Crystal & Space group & Method & Bulk modulus [GPa] & experimental value \\
\hline
monoclinic GeSiTiZr & #6 & PET-OMAD-S (machine-learned potential) & 132 & - \\
monoclinic IrNa$_{4}$O$_{6}$Ru & #5 & MACE-MPA-0 (machine-learned potential) & 88 & - \\
rhombohedral Co$_{7}$Mo$_{3}$Ti$_{3}$ & #160 & EAM (force field) & 160 & - \\
In4AlGa3P8 & P3m1 & MACE-MPA-0 (machine-learned potential) & 73 & - \\
Cu2InAlO4 & P2/m & SevenNet-l3i5 (machine-learned potential) & 150 & - \\
Ni2Al5 & P63/mmc & SevenNet-l3i5 (machine-learned potential) & 114 & - \\
diamond cubic silicon & - & PBEsol & 94 & bulk modulus 97.9 GPa (diamond anvil XRD) \\
CdZnAlGa3O8 & Cm & MACE-MPA-0 (machine-learned potential) & 173 & - \\